Simulation summary

According to rMS-RPBEl, Ir₄Zn₃In₃ (P2/m, monoclinic) (remark: doubtful: the cell isn't fully relaxed) has a heat of formation of -0.01 eV/atom.